Simulation summary

triclinic F6FeSn (space group P-1) / r2SCAN+U / average self-force constant of Fe: 186 N/m / average self-force constant of Sn: 556 N/m / average self-force constant of F: 131 N/m
BiFe2ScO6 (space group R3) / r2SCAN+U / average self-force constant of Bi: 182 N/m / average self-force constant of Fe: 234 N/m / average self-force constant of Sc: 210 N/m / average self-force constant of O: 164 N/m
trigonal AgF6RhZn (space group P-31c) / r2SCAN meta-GGA / average self-force constant of Ag: 57 N/m / average self-force constant of Zn: 166 N/m / average self-force constant of Rh: 591 N/m / average self-force constant of F: 129 N/m
InCr2F6 (space group C2) / r2SCAN+U / average self-force constant of In: 27 N/m / average self-force constant of Cr: 329 N/m / average self-force constant of F: 115 N/m
Sr2SiO4 (space group Fddd) / r2SCAN meta-GGA / average self-force constant of Sr: 130 N/m / average self-force constant of Si: 703 N/m / average self-force constant of O: 247 N/m
orthorhombic CuH3O7STb (space group Pnma) / r2SCAN meta-GGA / average self-force constant of Tb: 236 N/m / average self-force constant of Cu: 233 N/m / average self-force constant of H: 277 N/m / average self-force constant of S: 1229 N/m / average self-force constant of O: 377 N/m
beta-cobaltous sulfate / r2SCAN+U / average self-force constant of Co: 166 N/m / average self-force constant of S: 1222 N/m / average self-force constant of O: 371 N/m
tetragonal AlCrO6Sb (space group P4_2nm) / r2SCAN+U / average self-force constant of Al: 272 N/m / average self-force constant of Cr: 430 N/m / average self-force constant of Sb: 550 N/m / average self-force constant of O: 263 N/m
monoclinic AlAsS3 (space group C2/m) / r2SCAN+rVV10 / average self-force constant of Al: 180 N/m / average self-force constant of As: 183 N/m / average self-force constant of S: 142 N/m
Pb2PdBr6 (space group P21/c) / r2SCAN+rVV10 / average self-force constant of Pb: 44 N/m / average self-force constant of Pd: 182 N/m / average self-force constant of Br: 63 N/m
C3H4CuN3S (space group P21/c) / r2SCAN+rVV10 / average self-force constant of Cu: 75 N/m / average self-force constant of C: 804 N/m / average self-force constant of N: 653 N/m / average self-force constant of H: 231 N/m / average self-force constant of S: 217 N/m
hexagonal Fe2Mn3Si3 (space group P6_3/mcm) / r2SCAN meta-GGA / average self-force constant of Mn: 138 N/m / average self-force constant of Fe: 212 N/m / average self-force constant of Si: 190 N/m
rhombohedral F6InZn (space group R-3) / r2SCAN meta-GGA / average self-force constant of Zn: 281 N/m / average self-force constant of In: 271 N/m / average self-force constant of F: 104 N/m
monoclinic Au2F8Zn (space group P2_1/c) / r2SCAN meta-GGA / average self-force constant of Zn: 157 N/m / average self-force constant of Au: 559 N/m / average self-force constant of F: 152 N/m
BaGa2SiS6 (space group P1) / r2SCAN meta-GGA / average self-force constant of Ba: 30 N/m / average self-force constant of Ga: 192 N/m / average self-force constant of Si: 316 N/m / average self-force constant of S: 153 N/m
monoclinic O9V3Zr (space group Cc) / r2SCAN+U / average self-force constant of Zr: 283 N/m / average self-force constant of V: 694 N/m / average self-force constant of O: 227 N/m